Computed values

Rh₄NiPtAl₆ (I4/mmm); optB86b-vdW (remark: doubtful: it includes the strain energy of another functional's geometry); enthalpy of mixing ΔH_mix from the P4/mmm end members Rh₂NiAl₃ and Rh₂PtAl₃: -2.555 meV per atom